orthorhombic CuO<sub>2</sub>Sr / PW91 / N(E) within ~0.2 eV of E<sub>F</sub>: 0.170 states/eV per atom